Calculated properties

At the HISS level, interstitial N in monoclinic HfO2 (P21/c) (net spin 0 μB at charge -1 and 1 μB at charge -2) (remark: a lower electronic state was found; one charge is never the lowest (negative U); the carrier changes its orbital on the way; one vibration describes it poorly; the host also self-traps holes; such barriers missed their lab check, and real ones can be far lower) shows a classical activation energy for hole capture at charge -2, from the CC diagram of 0.85 eV.